Calculated properties

Formula  Case  Method  Remark  Result
Si/Ti-terminated C54-TiSi2(131) with one Ti atom at 4.6 Å depth replaced by Ta  axes a < b < c  r²SCAN+rVV10 on rescaled rev-vdW-DF2 geometries  the same calculation in rev-vdW-DF2 missed its lab check on pure metals  substitution energy (Ta taken from solid Ta, Ti returned to solid Ti) 0.17 eV
TiSi(210) slab with one Br atom substituted at the Si site 0.7 Å below its Si/Ti-terminated surface  axes b < c < a, Br relaxes off the site  RPBE on rescaled rev-vdW-DF2 geometries  the same calculation in rev-vdW-DF2 missed its lab check on pure metals  substitution energy (Br taken from gaseous HBr minus ½ H2, Si returned to solid Si) 0.65 eV; segregation energy (from the like site 5.0 Å deep, negative if this site is favored) -2.97 eV
Ir_Ru in Ru(10-11) (site depth 2.3 Å)  -  RPBE on rescaled rev-vdW-DF2 geometries  the same calculation in rev-vdW-DF2 missed its lab check on pure metals  substitution energy (Ir taken from solid Ir, Ru returned to solid Ru) -0.10 eV; segregation energy (from the like site 4.4 Å deep, negative if this site is favored) 0.13 eV